DFT results

amorphous In-Ga oxide (In:Ga = 2:1), Ga atom (bonded to 4 O at 1.83 to 1.86 Å), defect-free, quenched sample 2
functional: r2SCAN meta-GGA
remark: such values missed their lab check; a learned potential made the glass
quadrupole coupling C_Q of ⁷¹Ga: -11.8 MHz
field-gradient asymmetry η: 0.65

underdense amorphous InGaZnO4 of density 4.75 g/cm³, Ga atom (bonded to 5 O at 1.83 to 2.25 Å), quenched structure 7, no defects
functional: HSE06 on r²SCAN geometries
remark: such values missed their lab check; a learned potential made the glass
quadrupole coupling C_Q of ⁷¹Ga: -19.3 MHz

In-Ga-Zn oxide (amorphous, 2:1:1 metal atomic ratio), Ga atom (bonded to 4 O; 3.89 Å from the defect) at an O vacancy holding one H (charge +1; as H on metal; the missing O was bonded to 4 In; nearest metals In at 2.0 Å, In at 2.3 Å, In at 2.5 Å, In at 2.7 Å and In at 3.6 Å)
functional: LAK on r²SCAN geometries
remark: such values missed their lab check; a learned potential made the glass
quadrupole coupling C_Q of ⁷¹Ga: 21.0 MHz

amorphous Ga2O3, Ga atom (bonded to 5 O; 3.44 Å from the defect) at interstitial H (charge -1; as H on metal; nearest metals Ga at 1.5 Å, Ga at 2.9 Å, Ga at 2.9 Å, Ga at 3.0 Å and Ga at 3.0 Å)
functional: LAK on r²SCAN geometries
remark: such values missed their lab check; a learned potential made the glass; usually not the lowest form at this charge; includes a lasting rearrangement of the glass
quadrupole coupling C_Q of ⁷¹Ga: -24.1 MHz

In-Ga-Zn oxide (amorphous, 3:2:1 metal atomic ratio), Ga atom (bonded to 4 O at 1.85 to 1.90 Å), quenched structure 2, no defects
functional: r²SCAN with semicore states
remark: such values missed their lab check; a learned potential made the glass
quadrupole coupling C_Q of ⁷¹Ga: 11.5 MHz

amorphous ternary oxide containing indium and gallium in a mole ratio of 1 to 1, Ga atom (bonded to 4 O; 2.94 Å from the defect) at interstitial H (charge -1; as H on metal; nearest metals In at 1.8 Å, Ga at 2.7 Å, In at 2.8 Å, Ga at 2.9 Å and Ga at 3.1 Å)
functional: r2SCAN meta-GGA
remark: such values missed their lab check; a learned potential made the glass; usually not the lowest form at this charge
quadrupole coupling C_Q of ⁷¹Ga: 25.1 MHz
field-gradient asymmetry η: 0.55

In-Ga-Zn oxide (amorphous, 1:2:1 metal atomic ratio), Ga atom (bonded to 5 O at 1.87 to 2.02 Å), quenched structure 4, no defects
functional: r2SCAN meta-GGA
remark: such values missed their lab check; a learned potential made the glass
quadrupole coupling C_Q of ⁷¹Ga: 11.9 MHz
field-gradient asymmetry η: 0.66

amorphous ternary oxide containing indium and gallium in a mole ratio of 3 to 1, Ga atom (bonded to 6 O; to 5 O without the defect; 3.95 Å from the defect) at an O vacancy holding one H (charge -1; as H on metal; the missing O was bonded to 3 In and 1 Ga; nearest metals Ga at 1.3 Å, In at 1.7 Å, In at 2.6 Å, In at 2.6 Å and In at 3.7 Å)
functional: HSE06 on r²SCAN geometries
remark: such values missed their lab check; a learned potential made the glass; metals trap two of the electrons, and in HSE06 such forms are almost never as stable as charge +1
quadrupole coupling C_Q of ⁷¹Ga: -4.6 MHz

amorphous In-Ga-Zn oxide (In:Ga:Zn = 2:2:1), Ga atom (bonded to 5 O at 1.86 to 2.06 Å) (the highest in coupling of 3 such), defect-free, quenched sample 5
functional: LAK on r²SCAN geometries
remark: such values missed their lab check; a learned potential made the glass
quadrupole coupling C_Q of ⁷¹Ga: 3.2 MHz

amorphous ternary oxide containing gallium and zinc in a mole ratio of 1 to 1, Ga atom (bonded to 4 O; 2.93 Å from the defect) at interstitial H (charge -1; as H on metal; nearest metals Zn at 1.6 Å, Ga at 2.2 Å, Ga at 2.4 Å, Ga at 2.9 Å and Ga at 3.0 Å)
functional: r2SCAN meta-GGA
remark: such values missed their lab check; a learned potential made the glass; usually not the lowest form at this charge
quadrupole coupling C_Q of ⁷¹Ga: 14.0 MHz
field-gradient asymmetry η: 0.86

amorphous In-Ga-Zn oxide (In:Ga:Zn = 3:1:1), Ga atom (bonded to 4 O; 2.98 Å from the defect) at interstitial H (charge -1; as H on metal; nearest metals Zn at 1.7 Å, In at 1.9 Å, Zn at 2.5 Å, Ga at 3.0 Å and In at 3.1 Å)
functional: HSE06 on r²SCAN geometries
remark: such values missed their lab check; a learned potential made the glass; usually not the lowest form at this charge
quadrupole coupling C_Q of ⁷¹Ga: 11.8 MHz

amorphous ternary oxide containing indium and gallium in a mole ratio of 1 to 2, Ga atom (bonded to 4 O; 2.40 Å from the defect) at an O vacancy (charge +2; the missing O was bonded to 2 In and 2 Ga; nearest metals In at 2.1 Å, Ga at 2.4 Å, Ga at 2.5 Å, In at 2.5 Å and Ga at 3.6 Å)
functional: HSE06 on r²SCAN geometries
remark: such values missed their lab check; a learned potential made the glass
quadrupole coupling C_Q of ⁷¹Ga: 33.6 MHz